Crystal	Space group	Case	Method	Remark	Energy of substitution [eV]
W3ZrS8	P-6m2	Bi substituting for S (site 1 of 4), 1 in 24	MACE-MPA-0 (machine-learned potential)	doubtful: it includes the strain energy of another functional's geometry	2.74
InAl$_5$N$_6$	Cm, #8	Sn substitutional on Al (site 5 of 5), 1 in 15	PET-OMat-S (machine-learned potential)	-	3.87
R8 Ge	-	substitutional As dopant (site 2 of 2), 1 in 32	PET-OMAD-S (machine-learned potential)	-	0.17
Hf$_3$CN$_2$	P$\bar{3}$m1, #164	B substitutional on N, 1 in 8	MACE-MPA-0 (machine-learned potential)	-	2.25
ordered ZrSnS$_{1.5}$Se$_{2.5}$	P1, #1	As substitutional on Se (site 4 of 5), 1 in 10	PBE+D3(BJ)	-	1.55
HfZrTiSe$_6$	P3m1, #156	Lu substitutional on Zr, 1 in 4	rev-vdW-DF2	doubtful: it includes the strain energy of another functional's geometry	0.05
theta-Al2Cu	I4/mcm	Pd substituting for Cu, 1 in 8	DFT (PBEsol)	-	-1.19
NbSF$_2$	P4/mmm, #123	Sc substitutional on Nb, 1 in 8	RPBE	doubtful: it includes the strain energy of another functional's geometry	-3.63
ordered In$_{0.4}$Ga$_{0.2}$Al$_{0.4}$N	R3m, #160	Mg substitutional on In (site 2 of 2), 1 in 6	DFT (PBEsol)	-	-0.55
rhombohedral LaAlO3	R-3c	Ge substituting for Al, 1 in 8	SevenNet-0 (machine-learned potential)	-	4.66
ordered Ge$_{0.25}$Si$_{0.75}$O$_2$	P2/m, #10	Al substitutional on Ge, 1 in 4	BLYP	doubtful: it includes the strain energy of another functional's geometry	-3.35
WNbSi$_4$	C2/m, #12	Re substitutional on Nb, 1 in 6	DFT (PBE)	-	0.21
TiReSi	P31m, #157	Mo substitutional on Re, 1 in 9	r2SCAN meta-GGA	-	0.56
Zr$_3$Ge$_3$N$_8$	R3, #146	O substitutional on N (next to 3 Ge), 1 in 16	SevenNet-0 (machine-learned potential)	-	-2.05
C15 MgZn$_2$	Fd$\bar{3}$m, #227	Ga substitutional on Zn, 1 in 16	PET-OMat-S (machine-learned potential)	-	0.24
ordered Sc$_{0.75}$In$_{0.25}$N	R$\bar{3}$m, #166	Pb substitutional on In, 1 in 4	DFT (PBEsol)	-	2.34
rock-salt CaSe	Fm-3m	Cu substituting for Ca, 1 in 16	vdW-DF-cx	doubtful: it includes the strain energy of another functional's geometry	5.58
Hf$_4$C$_3$N	Cmmm, #65	B substitutional on N, 1 in 4	PET-OMat-S (machine-learned potential)	-	3.09
NaSrIn$_3$P$_4$	P$\bar{4}$3m, #215	Cd substitutional on Na, 1 in 4	r2SCAN meta-GGA	-	0.86
B2 IrAl	Pm-3m	Fe substituting for Al, 1 in 16	MACE-MPA-0 (machine-learned potential)	-	1.91
ordered Sn$_{0.25}$Si$_{0.75}$	R3m, #160	As substitutional on Si (next to 3 Si and 1 Sn), under +3% of biaxial strain in the (0001) plane ({111} on the underlying cubic axes), 1 in 21	DFT (PBE)	doubtful: it includes the strain energy of another functional's geometry	0.18
ordered Zr$_{0.5}$Ti$_{0.5}$As	P$\bar{6}$m2, #187	P substitutional on As (next to 6 Zr), 1 in 16	PET-OMAD-S (machine-learned potential)	-	-0.27
In$_2$GaN$_3$	P3m1, #156	Cd substitutional on Ga (site 1 of 2), 1 in 6	DFT-LDA	-	2.73
IrSbS	Pmn2$_1$, #31	Cl substitutional on S, 1 in 8	DFT-LDA	-	1.43
BiSbS$_3$	-	Pb substitutional on Bi in a sheet, 1 in 4	MACE-MPA-0 (machine-learned potential)	-	-0.05
Ga$_3$Al$_3$PSb$_5$	P3m1, #156	Zn substitutional on Al (site 2 of 3), 1 in 9	MACE-MPA-0 (machine-learned potential)	-	0.23
cubic ReO3	Pm-3m	V substituting for Re, 1 in 8	DFT (PBE)	doubtful	-1.59
ordered LuTa$_{0.5}$Nb$_{0.5}$O$_4$	P2, #3	Br substitutional on O (site 1 of 4), 1 in 16	r2SCAN+rVV10	doubtful: it includes the strain energy of another functional's geometry	6.53
SrGe2	P-3m1	La substituting for Sr, 1 in 9	DFT (PBE)	-	-0.18
Hg2STe	P-4m2	P substituting for S, under -0.5% of biaxial strain in the (001) plane, 1 in 8	MACE-MPA-0+D3(BJ) (machine-learned potential)	-	0.97
SnSi$_5$C$_6$	P3m1, #156	B substitutional on C (site 1 of 6), 1 in 18	DFT (PBE)	-	1.75
GaAl$_2$Sb$_3$	P3m1, #156	Sn substitutional on Sb (next to 1 Al and 3 Ga), 1 in 12	r2SCAN meta-GGA	-	0.97